Computed values

r²SCAN predicts that a Zn atom (bonded to 4 O; 4.00 Å from the defect) at interstitial H (charge -1; as H on metal; nearest metals Zn at 1.6 Å, Zn at 1.7 Å, Zn at 2.7 Å, Zn at 2.9 Å and Zn at 3.0 Å) in amorphous Ga-Zn oxide (Ga:Zn = 1:5) (remark: such values missed their lab check; a learned potential made the glass; usually not the lowest form at this charge; includes a lasting rearrangement of the glass) has a ⁶⁷Zn quadrupolar coupling constant C_Q of -24.7 MHz and a quadrupolar asymmetry parameter ηQ of 0.81.
LAK on r²SCAN geometries predicts that a Zn atom (bonded to 3 O and 1 H; to 4 O without the defect; 1.66 Å from the defect) at an O vacancy holding one H (charge +1; as H on metal; the missing O was bonded to 1 Ga and 3 Zn; nearest metals Zn at 1.8 Å, Zn at 1.9 Å, Zn at 2.8 Å, Ga at 3.0 Å and Zn at 3.2 Å) in non-crystalline Ga-Zn oxide of metal composition Ga:Zn = 1:2 (remark: such values missed their lab check; a learned potential made the glass; includes a lasting rearrangement of the glass) has a ⁶⁷Zn quadrupolar coupling constant C_Q of 25.8 MHz.
HSE06 on r²SCAN geometries predicts that a Zn atom (bonded to 4 O at 1.90 to 2.11 Å) in non-crystalline In-Zn oxide of metal composition In:Zn = 1:5 (defect-free, melt-quenched sample 5) (remark: such values missed their lab check; a learned potential made the glass) has a ⁶⁷Zn quadrupolar coupling constant C_Q of 21.3 MHz.
LAK on r²SCAN geometries gives a Zn atom (bonded to 4 O; 3.88 Å from the defect) at an O vacancy (charge +2; the missing O was bonded to 2 In and 2 Zn; nearest metals In at 2.4 Å, Zn at 2.5 Å, Zn at 2.7 Å, In at 2.8 Å and Zn at 2.9 Å) in non-crystalline In-Zn oxide of metal composition In:Zn = 1:2 (remark: such values missed their lab check; a learned potential made the glass; includes a lasting rearrangement of the glass) a ⁶⁷Zn quadrupolar coupling constant C_Q of 26.9 MHz.